When an O atom (bonded to 1 In and 2 Ga at 1.85 to 2.18 Å) in InGaZnO4 (amorphous, low density, 5.24 g/cm³) (no defects, quench #4) is calculated with r2SCAN with semicore states (remark: such values missed their lab check; a learned potential made the glass), the electric quadrupole coupling constant C_Q of the O-17 nucleus is 6.18 MHz.